First-principles data

MACE-MPA-0 (machine-learned potential) gives Mn5S4Se [R3m] a lowest ω_opt(Γ) (< 0 if imaginary) of 25.87 1/cm. non-SCC DFTB (tight binding) predicts that orthorhombic tridymite (silicon(IV) oxide) [C222_1] has a lowest ω_opt(Γ) (< 0 if imaginary) of 57.31 1/cm. SevenNet-l3i5 (machine-learned potential) gives Pb4SnSe5 [I4/mmm] a lowest ω_opt(Γ) (< 0 if imaginary) of -57.45 1/cm. GGA-PBEsol predicts that SnTeO4 [Cmmm] (remark: doubtful) has a lowest ω_opt(Γ) (< 0 if imaginary) of -54.22 1/cm.